Simulation summary

According to DD-RSH-CAM with spin-orbit coupling, BaLaAlO₄ (#19) has a calculated bandgap difference (lowest direct − fundamental, DD-RSH-CAM) of 0.00 eV. According to DFT-r2SCAN, Cu₁₆Cd₇GeSi₈Se₂₄S₈(110) (#8) (remark: may be polar) has a surface energy σ of 0.51 J/m^2.